Q: What does rev-vdW-DF2 give for the elementary step RuO(OH)* + H* → RuO* + H₂O* on Ru(0001) (remark: this method puts whole depositions too far uphill)?
A: The reaction energy (each species adsorbed separately) is 0.81 eV.

Task: estimate the r²SCAN+rVV10 result for the reaction MoO2Cl2 → MoOCl2* + O* at a full inhibitor layer of 1-hexyne (bound by BuCCH → C6H9* + ½ H2; 5.9 per nm²) on bare Mo(110) slab (surface cell area 1.54 nm²) (remark: not checked against measurements; the inhibitors move aside, over an unknown barrier).
Answer: reaction energy (from the separated reactants to the adsorbed products) -1.46 eV

Q: What does r²SCAN+rVV10//rev-vdW-DF2 give for the surface reaction SiH₂Br₂_ads → SiH₂Br_ads + Br_ads on single-crystal W(110) (remark: not checked against measurements)?
A: The reaction energy (each species adsorbed separately) is -1.10 eV.

Task: estimate the HSE06-D3(BJ)//r²SCAN+rVV10 result for the reaction GaCl3(g) → GaCl2* + Cl* (dissociative adsorption) at two neighbouring atoms of a step's edge (bare Si and bare Si) on otherwise H-covered Si(001)-2×1 with unrebonded SB steps (4.73 nm² cell) (remark: not checked against measurements).
Answer: reaction energy (from the separated reactants to the product) -3.10 eV

Q: What does rev-vdW-DF2//r²SCAN+rVV10 give for the reaction [C5H4N]* + MoO2Cl2 → Cl* + [C5H4N]MoO2Cl* at a full inhibitor layer of pyridine (bound by pyridine → C5H4N* + ½ H2; 4.7 per nm²) on bare Cu(111) slab (surface cell area 1.48 nm²) (remark: not checked against measurements)?
A: The reaction energy (from the separated reactants to the adsorbed products) is 0.55 eV.

Task: estimate the optB88-vdW//rev-vdW-DF2 result for scission of a ring bond in cyclo[C(O)CCHCHCCHCHCH₂]*, yielding CCHCHCCHCHCH₂CO*, on Rh(211) (remark: not checked against measurements).
Answer: reaction energy (each species adsorbed separately) -1.05 eV

Task: estimate the optB88-vdW//r²SCAN+rVV10 result for the reaction [C2H3O2]* + Mo(C6H6)2 → [C2H3O2]Mo(C6H6)* + C6H6 at a full inhibitor layer of acetic acid (bound by AcOH + OH* → C2H3O2* + H2O; 3.4 per nm²), less one molecule per cell, on OH-terminated amorphous SiO₂ (4.1 OH nm⁻²) (surface cell area 1.45 nm²) (remark: not checked against measurements; a structure isn't fully relaxed; one patch of a glass that a learned potential made; the slab has a lower form).
Answer: reaction energy (from the separated reactants to the separated products) 0.94 eV

Q: What does RPBE//rev-vdW-DF2 give for the elementary step Si₃H₈* + Cl* → SiH₃SiH₂SiH₂* + HCl* on C49-phase TiSi₂(021) with Si termination (axis order a < c < b) (remark: not checked against measurements; an adsorbate has partly split)?
A: The reaction energy (each species adsorbed separately) is 0.58 eV.

Task: estimate the optB88-vdW//rev-vdW-DF2 result for the step from cyclo[C(CHCH)CHCHCHCH]* and O* (initial state) to cyclo[C(CHCH)CCHCHCH]* and OH* (final state) on the Ir(211) facet (remark: not checked against measurements).
Answer: reaction energy (each species adsorbed separately) 0.16 eV

Q: What does r²SCAN+rVV10 give for the reaction HCOOH → O2CH* + H* (by O-H scission, opening one of the surface's Si-N bonds) on a-Si₃N₄ with an areal density of 4.3 per nm² for NH₂ and 4.3 per nm² for NH (surface cell area 1.16 nm²) (remark: not checked against measurements; its edge-sharing tetrahedra may be unusually reactive; one patch of a glass that a learned potential made; the slab has a lower form)?
A: The reaction energy (from the separated reactants to the adsorbed products) is -0.95 eV.